Calculated properties

We ran r2SCAN ΔSCF on HSE06 geometries on the mean line of the regular Si atoms inside the amorphous SiO2 in a stack of SiO2 on Si(001) under 1.5% biaxial compression (remark: one small model of the interface; the frozen core made Si's shifts 12% too large in test molecules; includes this model's interface dipole) and found that its Si 2p core-level shift with respect to the mean binding energy in the silicon interior is 4.31 eV.